First-principles data

TiSrO3 (Imma, no. 74) was studied in r²SCAN, where its highest zone-center phonon frequency of the computed cell equals 835.6 cm-1. PtAg5 (P-6m2) was studied in PET-OMat-S (machine-learned potential), where its ΔEf equals -0.01 eV per atom. Within r²SCAN, Al3W (Pm-3m, no. 221) is found to have a frequency of the lowest Γ-point optical mode (negative values denote imaginary frequencies) of 197.9 cm-1. Within DFT-LDA, PbCdSeTe (P3m1, no. 156) (3 GPa) is found to have an average volume per atom of 29.2 Å³ per atom. ZrScBa2O6 (Fm-3m, no. 225) was studied in r²SCAN, where its isotropic Poisson ratio (VRH) equals 0.263, its polycrystalline longitudinal elastic wave velocity vl equals 6.617 km/s, its isotropic aggregate VS equals 3.753 km/s and its Debye temperature from elastic constants equals 505.9 K. GaZn2AuSr (Imm2, no. 44) (cell parameters taken from SrCuZn2Ga) was studied in HSE, where its calculated electronic band gap equals 0.00 eV. Within GGA-PBEsol, InTlRbCsO4 (P2/m, no. 10) is found to have a static dielectric constant ε0 of 14.4. Hf3SrBaS8 (Cm, no. 8) was studied in vdW-DF-cx (remark: doubtful: it includes the strain energy of another functional's geometry), where its ΔEf equals -1.89 eV per atom. Within r2SCAN+rVV10, RhPt2 (I4/mmm, no. 139) is found to have an average volume per atom of 14.7 Å³ per atom. Within GAM, Ta2Ca2O7 (Fd-3m, no. 227) (5 GPa) is found to have a calculated lowest direct bandgap of 2.292 eV. Mo2VTiO6 (R3, no. 146) was studied in r²SCAN (remark: doubtful), where its density of states N(E) averaged over approximately EF ± 0.2 eV equals 0.216 states/eV per atom, its spin polarization near EF equals -86.31 % and its largest on-site spin moment equals 1.724 μ_B. Within r²SCAN, Sn2In7 (P-31m, no. 162) ((11-20) in-plane biaxial strain of +1.6%, no out-of-plane cell relaxation) (remark: without LO-TO splitting) is found to have a top zone-centre optical mode of 90 cm-1.